Computed values

MACE-MPA-0 (machine-learned potential) gives copper indium silicide (Cu2InSi) (P2_1/m, No. 11) a lowest Γ-point phonon frequency excluding acoustic modes (imaginary reported as negative) of 57.30 cm⁻¹.

r2SCAN+SOC gives a (110) slab of barium zirconium tungsten nitride (BaZrWN4) (P2_1/m, No. 11) (8.0 Å film) (remark: doubtful: the cells may differ in a second way, such as a distortion that only some of them made, so their differences needn't come from the stated change) a valence band maximum below the vacuum level of 3.77 eV.

r2SCAN meta-GGA gives a (100) slab of lanthanum bismuth oxide (LaBiO3) (Pnma, No. 62) (6.5 Å film) a surface energy of 0.74 J m-2.

MACE-MPA-0+D3(BJ) (machine-learned potential) gives La2Se3S (Imm2) an E_f of -1.77 eV/atom.

r2SCAN+D3(BJ)-ATM gives Bi2Te3-type In2Te3 (R-3m) an average DOS within approximately ±0.4 eV of the Fermi level of 0.302 states/eV per atom.

PBEsol+DMFT gives silicon at the carbon position in In2V4CN (P-3m1, No. 164) (1 in 4) a maximum PM-phase persistent d-shell moment of 0.284 Bohr magnetons and a largest instantaneous d-shell magnetic moment of 1.861 Bohr magnetons.

GGA-PBEsol predicts that RuZn4 (I4/m) has a volume per atom of 13.5 A^3/atom.

r2SCAN+rVV10 gives Mn2Co3Al intermetallic (Cmmm, No. 65) an average DOS within approximately ±0.2 eV of the Fermi level of 0.410 states/eV per atom, a spin polarisation of the electronic states near the Fermi level of 63.61 % and a largest single-site spin moment (m_max) of 2.981 Bohr magnetons.